compound & space group & case & theory & magnetization M [μB/atom] \\
\hline
MnSeF & P3m1 & ultrathin sheet, 3-layer stack & LDA+U & 1.36 \\